Computed values

InGaZnO4 in the amorphous phase, In atom (bonded to 5 O; 3.07 Å from the defect) at interstitial H (charge -1; as H on metal; nearest metals In at 1.8 Å, In at 2.0 Å, Ga at 3.0 Å, Ga at 3.0 Å and In at 3.1 Å)
functional: HSE06 on r²SCAN geometries
remark: such values missed their lab check, which had only other elements; a learned potential made the glass; usually not the lowest form at this charge; includes a lasting rearrangement of the glass; the sign means little, as η is near 1
quadrupole coupling C_Q of ¹¹⁵In: -226 MHz

gas-phase ion-pair formation e⁻ + InMe2(PH3) → InMe(PH3)⁺ + CH3⁻ + e⁻
functional: r²SCAN-D4//ωB97X-D3(BJ)
remark: not checked against measurements
thermochemical threshold energy at 0 K: 7.96 eV

single Hf atom on S-deficient freestanding monolayer 1T-PtS2, with a closest pair of S atoms removed from the top and bottom surfaces
functional: HSE06+rVV10 on r²SCAN+rVV10 geometries
remark: not checked against measurements; may not be converged; the empty opening is metastable; a trap on the path costs more to leave; leaving the opening costs more
barrier to pass through the sheet from where it lands: 0.36 eV

β-Ga2O3 (C2/m) with W on 4.17% of the Ga sites (1.6×10²¹ cm⁻³), periodic array of neutral dopants, site beside 6 O, at the undoped r2SCAN lattice, site symmetry m, no spin-orbit coupling
functional: DFT (r2SCAN)
remark: not checked against measurements; dopant states pin the Fermi level, so the carrier count is an estimate
mean energy of the minority-spin W d level in the conduction band (above the valence band edge): 5.82 eV
bottom of the minority-spin W d level in the conduction band (above the valence band edge): 5.33 eV
top of the minority-spin W d level in the conduction band (above the valence band edge): 6.31 eV
filling of the minority-spin W d level in the conduction band: 0.0 %
share on W of the minority-spin W d level in the conduction band: 61 %

wurtzite AlN with Mg on 16.7% of the cation sites and Si on 16.7% of the cation sites, (0001) film at -3% biaxial strain, one quasi-random Al32Mg8Si8N48 cell
functional: DFT-PBEsol
remark: the same calculation in r2SCAN+rVV10 missed its lab check
electromechanical coupling kt²: 2.8 %

Hf0.5Zr0.5O2 (Pca2₁) doped with Ce at 6.25% of the cation sublattice, (001)-oriented film at -1% biaxial strain, single Hf15Zr15Ce2O64 special quasirandom structure
functional: r²SCAN+rVV10
remark: not checked against measurements
lattice constant a: 5.218 Å
lattice constant b: 5.016 Å
lattice constant c: 5.126 Å

gas-phase reaction ZnF2 + NH3 → ZnF(NH2) + HF
functional: PBE0-D3(BJ)
remark: not checked against measurements
reaction enthalpy at 298 K: 35.3 kJ/mol
reaction entropy at 298 K and 1 bar: 12 J/(mol K)

monoclinic hafnium oxide (P21/c, no. 14), Ru_Hf center, overall spin moment 2 μB when the defect charge is +2, 3 μB when it is +1
functional: DD-r²SCAN
remark: a lower electronic state was found; from an extrapolated curve; such values missed their lab check
relaxation energy (charge +2, from the geometry of charge +1): 1.12 eV
Huang Rhys factor (charge +2, from the geometry of charge +1): 30

anatase TiO2:Zr (5 Zr_Ti per 8 f.u.), P2, one SQS, σij = 0
functional: HSE06 on r²SCAN+rVV10 geometries
remark: not checked against measurements
calculated band gap: 4.44 eV

amorphous TiO2 with 4.1 OH per nm², tricarbonyl(cycloheptatriene)molybdenum adsorbed, 1.46 nm² cell
functional: r²SCAN+rVV10
remark: one patch of a glass that a learned potential made
shortest distance from the molecule's O to the surface's Ti: 2.25 Å
net Bader charge of the adsorbed molecule: 0.03 e

loss of SH from YCl2(SH) to give YCl2 in the gas phase
functional: r²SCAN-D4//ωB97X-D3(BJ)
remark: not checked against measurements
bond dissociation energy at 0 K: 4.00 eV

a-In–Ga–Zn–O with cation ratio In:Ga:Zn = 4:2:3, Zn atom (neighbours O at 1.92, 1.96, 1.99 and 2.02 Å; nearest metal Ga at 3.07 Å; 2.33 Å from the defect) at an O vacancy (charge +1; the missing O was bonded to 1 In, 1 Ga and 1 Zn; nearest metals Ga at 1.9 Å, Zn at 2.3 Å, In at 2.6 Å, Zn at 3.0 Å and In at 3.5 Å)
functional: LAK on r²SCAN geometries
remark: not checked against measurements; a learned potential made the glass; it may ionize in a larger cell; the isotropic part lacks core polarization; this form is never the stable one in HSE06
isotropic ⁶⁷Zn hyperfine coupling: -10.6 MHz
principal ⁶⁷Zn hyperfine value (smallest in size): -6.4 MHz
principal ⁶⁷Zn hyperfine value (middle in size): -12.0 MHz
principal ⁶⁷Zn hyperfine value (largest in size): -13.6 MHz

wurtzite AlN with Ga on 50% of the cation sites, stress-free, one quasi-random Al24Ga24N48 cell, single domain
functional: DFT (LDA)
remark: not checked against measurements
elastic constant C11: 380 GPa
elastic constant C12: 141 GPa
elastic constant C13: 105 GPa
elastic constant C33: 400 GPa
elastic constant C44: 103 GPa

zinc-blende gallium arsenide (F-43m, no. 216), B_Ga-H_i complex, lowest-energy configuration for each charge state
functional: DD-r²SCAN
relaxation volume (charge -1, Fermi level at the valence band top): -12.1 Å³
relaxation volume (charge -1, Fermi level at the conduction band bottom): -30.2 Å³
slope of the formation energy with tensile biaxial strain in the (001) plane (charge -1, Fermi level at the valence band top): 65 meV/%
slope of the formation energy with tensile strain under uniaxial stress along [110] (charge -1, Fermi level at the valence band top, minimum over orientations): -1 meV/%
slope of the formation energy with tensile strain under uniaxial stress along [110] (charge -1, Fermi level at the valence band top, maximum over orientations): 65 meV/%

the gas-phase dissociation MoS3⁻ → MoS2 + S⁻
functional: ωB97M-V//ωB97X-D3(BJ)
remark: not checked against measurements; unsure, as CCSD(T) disagrees
dissociation energy at 0 K: 5.54 eV

gas-phase reaction e + NiHCl → NiCl + H⁺ + 2e
functional: CCSD(T)//ωB97X-D3(BJ)
remark: not checked against measurements
thermochemical threshold energy at 0 K: 16.07 eV